LiF (bulk) in Fm-3m, etch reaction LiF(s) + en(g) → LiF(en)(g) (en = ethylenediamine) by HSE06-D3(BJ)//r2SCAN+rVV10 (remark: only r2SCAN+rVV10 has a lab check's verdict) → overall reaction energy per atom removed 1.74 eV
bare Si(100), with buckled dimers (p(2×2)), one impact of a neutral 25 eV N atom, incident along the normal, on a line that passes 1.79 Å from Si at the top and 0.84 Å from Si 1.4 Å below the top, slab at 0 K, depths below the host's highest atom, negative above it by r2SCAN molecular dynamics (remark: one trajectory, not a mean) → potential energy change ΔV at 20.1 fs along the trajectory 6.65 eV, potential energy change ΔV at 20.7 fs along the trajectory 6.18 eV, potential energy change ΔV at 37.9 fs along the trajectory 3.73 eV, potential energy change ΔV at 80 fs along the trajectory 13.47 eV, potential energy change ΔV at 183.1 fs along the trajectory 13.92 eV, potential energy change ΔV at 318.1 fs along the trajectory 11.00 eV
amorphous In-Zn-O with In:Zn = 2:1, In atom (bonded to 4 O; to 5 O without the defect; 2.34 Å from the defect) at an O vacancy (charge +2; the missing O was bonded to 3 In; nearest metals In at 2.3 Å, In at 2.3 Å, In at 2.4 Å, Zn at 3.1 Å and In at 3.6 Å) by r2SCAN (remark: such values missed their lab check, which had only other elements; a learned potential made the glass) → C_Q (e²qQ/h) of ¹¹⁵In 236 MHz, electric-field-gradient (EFG) asymmetry η 0.54
amorphous In-Ga-O with In:Ga = 2:1, O atom (bonded to 2 In and 1 Ga; 3.08 Å from the defect) at interstitial H (charge -1; as a hydroxyl; nearest metals Ga at 2.4 Å, In at 2.6 Å, Ga at 2.8 Å, In at 3.0 Å and In at 3.1 Å) by LAK on r2SCAN geometries (remark: such values missed their lab check; a learned potential made the glass; metals trap two of the electrons, and in HSE06 such forms are almost never as stable as charge +1) → ¹⁷O quadrupole coupling constant (C_Q) 5.25 MHz